Calculations on an O atom (bonded to 2 In and 2 Zn; 3.55 Å from the defect) at an O vacancy holding two H (charge +2; as one H on metal and a hydroxyl; the missing O was bonded to 3 In and 1 Zn; nearest metals In at 2.0 Å, In at 2.3 Å, In at 2.4 Å, Zn at 2.4 Å and Zn at 3.0 Å) in InGaZnO₄ with an amorphous structure with r²SCAN (remark: not checked against measurements; a learned potential made the glass; without the cell's charged background, about 0.2 eV higher per unit of positive charge; with the core hole its sign may differ) yield an initial-state O 1s core-level shift (CLS) from the mean O binding energy in the defect-free film of -0.46 eV and an initial-state O 1s core-level binding energy shift relative to the same atom in the defect-free structure of 0.07 eV.
Calculations on cleavage of RhH(PF₃)₃* into RhH(PF₃)₂* and PF₃* on MnP-type RhSi(011) terminated by Si (axis convention b < a < c) with harmonic transition-state theory on RPBE//rev-vdW-DF2 yield a log10(kf/s⁻¹) at 200 °C of 7.1, a log10(kf/s⁻¹) at 300 °C of 8.0, a log10(kf/s⁻¹) at 400 °C of 8.6 and a log10 of the reverse rate constant in s⁻¹ at 300 °C, per site at unit coverages of 2.4.
Calculations on a Ga atom (bonded to 5 O at 1.89 to 1.97 Å) in amorphous In-Ga-Zn-O (In:Ga:Zn = 2:2:1) (pristine structure from quench run 2) with r²SCAN (remark: such values missed their lab check; a learned potential made the glass) yield a C_Q(⁷¹Ga) of -14.7 MHz and a quadrupolar asymmetry of 0.67.
With r²SCAN+rVV10, we obtain for the reaction O-H* + HfCp(NMe2)3 → O-Hf(C5H5)(NMe2)2* + HNMe2 (HfCp(NMe2)3 = (cyclopentadienyl)tris(dimethylamido)hafnium) at a full inhibitor layer of butyltrihydroxysilane (bound by Si(nBu)(OH)3 + H* → SiC4H11O2* + H2O; 2.8 per nm²) on amorphous SiO₂ surface with an OH density of 4.1 nm⁻² (supercell area of 1.45 nm²) (remark: not checked against measurements; an unconfirmed saddle; one patch of a glass that a learned potential made; the slab has a lower form) a transition-state level, with the zero of energy at the separated reactants of 0.18 eV, an activation energy Ea referenced to the adsorbed state of 1.17 eV and a shift of the transition-state energy by the inhibitor, inhibited less uninhibited surface, each at its best site of 1.77 eV.
With HSE06, we obtain for an O vacancy near the interface of Al2O3 on Al0.25Ga0.75N(0001) (2.7 Å into the amorphous Al2O3 from interface 1, the Ga face, (0001), of Al0.25Ga0.75N against Al2O3, at a site bonded to 4 Al) (remark: one site in one model; includes a wider rearrangement of the stack; not converged with the cell's size; a lower structure may be missing; this method missed its lab check) a spacing of the (q/q−1) and (q+1/q) charge transition levels, U_eff = ε(q/q−1) − ε(q+1/q), at q = +1 of -1.68 eV.
With B2GP-PLYP-D3(BJ)//ωB97X-D3(BJ), we obtain for the gas-phase dissociative electron attachment e⁻ + SiEtCl → SiEt + Cl⁻ (remark: not checked against measurements) a 0 K thermochemical limit for the reaction of 0.98 eV.
Calculations on an isolated slab with 8 metal-atom layers built from bulk ferroelectric Pca21 HfO₂ in the (110) orientation (polar c axis, coverage of 4 H₂O per 36 Å² on each face) with r²SCAN+rVV10 (remark: not checked against measurements) yield a relative polar displacement (film center/bulk, along P_bulk) of 96 %, an abs. IP polar displacement, cations vs. anions, film center of 0.275 Å and a magnitude of the out-of-plane cation–anion polar displacement at the film center of 0.000 Å.
Calculations on tetragonal P42/nmc HfO₂ with Si substituting 18.8% of the cations (zero pressure, one Hf₂₆Si₆O₆₄ SQS) with r²SCAN+rVV10 (remark: this method missed its lab check; the monoclinic phase is strongly distorted; the tetragonal cell is distorted, and is tetragonal only on average) yield an energy relative to the monoclinic phase of -34.7 meV per formula unit.
With HSE06, we obtain for Si in an interstitial position in cubic zinc telluride (No. 216) (remark: a lower state may be missing; spin-orbit coupling matters here, and is left out; the guest may have taken a host atom's site; this method missed its lab check) a trap level Et − Ev (0/2-) of 1.80 eV and a trap depth Ec − Et (0/2-) of 0.52 eV.
Calculations on a surface Co atom (bonded to H and 9 Co; level with the adsorbate-free surface's top heavy atom; one of 4 alike) beside reacted CoCp2 (split into C10H8Co (on Co) and 2 × H (on Co)) on pristine cobalt (0001) substrate (1.19 nm⁻² coverage) with r²SCAN on r²SCAN+rVV10 geometries (remark: other products may be lower) yield an atoms-in-molecules (AIM) charge on Co in the ground state of 0.08 e, a final-state Bader charge of Co, including the core-hole charge of -0.04 e, a site-resolved Co spin moment in the electronic ground state of 1.82 μB, a local spin magnetic moment on Co in the core-hole state of 0.48 μB and a max–min spread in initial-state Co 2p3/2 chemical shifts among like atoms of 0.06 eV.
With RPBE ΔSCF on r²SCAN+rVV10 geometries, we obtain for a C atom (bonded to O and Co; one of 6 alike) of gaseous dicobalt hexacarbonyl tert-butylacetylene (CCTBA) (single molecule in vacuum) a C 1s ionization potential (IP, relative to vacuum, aligned to one experimental line) of 292.82 eV and a C 1s binding energy shift relative to C bonded to 4 H in gas-phase CH₄ of 1.98 eV.
With r²SCAN+rVV10, we obtain for tetragonal P42/nmc ZrO₂ with Ti substituting 6.25% of the cations (on a (111) polar-phase template at +1% epitaxial strain, in its own energetically favored orientation, one Zr₃₀Ti₂O₆₄ quasirandom configuration) an average Bader charge of Ti of 2.34 e, an average Bader charge of Zr of 2.70 e and an average Bader charge of O of -1.34 e.
With rev-vdW-DF2, we obtain for an ordered monolayer of the thiol C12H23F3S (R-SH → RS* + ½ H2, R = 12,12,12-trifluorododecyl) on pristine (110) facet of W (packing density 4.72 molecules/nm², 1 per supercell) a number of gauche torsions along the tails, Ng of 0 per cell, a mean number of adsorbate–substrate bonds of 3 per molecule and an average length of the bonds between the molecule's sulfur and surface tungsten of 2.48 Å.
With r²SCAN, we obtain for interstitial F next to interstitial F in diamond cubic Si (Fd-3m) (charge 0, C2h symmetry, atom: one of the defect's two F, with 2 Si as neighbours) (remark: further local modes may be missing) a maximum eigenvalue of the atom's 3×3 on-site Hessian block (all other atoms frozen) of 15.4 eV/Å², a self-force constant along the middle principal axis with the rest of the lattice frozen of 9.84 eV/Å² and an on-site force constant along the softest direction (all other atoms fixed) of 1.52 eV/Å².
Calculations on the SiCl₄ adsorption complex on clean Ru(0001) (0.99 intact molecules per nm²) with r²SCAN+rVV10 (remark: this method missed its lab check; at best metastable, as a reacted form is lower in r2SCAN+rVV10) yield an energy of adsorption, negative when adsorption is favorable of -0.81 eV.
Calculations on a pristine Zn–O bond near the a-SiO₂/a-InGaZnO₄ interface (structural model 2) (0.1 Å into the amorphous SiO2 from interface 1, total charge 0, reaction: Zn-O + H2 → Zn-H + H-O) with RPBE (remark: one path at one site in one model; may include a change elsewhere in the stack; not checked against measurements) yield a forward energy barrier of 1.38 eV, an Ea,rev of 1.38 eV and an EFS − EIS of 0.00 eV.